Within r²SCAN+D3(BJ), the P_O defect (4-fold site) in orthorhombic perovskite lanthanum scandate (site fraction 1/24) is found to have a substitution energy E_sub of 7.95 eV. SrRhGa(100) surface (P4/nmm) (slab thickness = 17.4 Å) was studied in optB88-vdW (remark: doubtful: it includes the strain energy of another functional's geometry), where its surface energy per unit area equals 1.07 J/m^2. Within MVS, the Cl_Zn defect in ZnN6 (C2) (25% Cl doping) is found to have a net μ_spin per cell of 1 μB and a maximum site-projected spin moment of 0.177 μB. Within r²SCAN+SOC, the Tl_In defect in MgIn2Bi (P4/mmm) (site fraction 1/16) is found to have a density of states N(E) averaged over approximately EF ± 0.4 eV of 0.408 states/eV per atom.